DFT results

NiAl grain boundary (CsCl prototype, asymmetric tilt, rotation axis [110], rotation angle 12.7°, GB planes (-6 6 7)/(-7 7 5)) by r2SCAN meta-GGA => radius of the largest interstitial hole, to the nearest nucleus 1.94 Å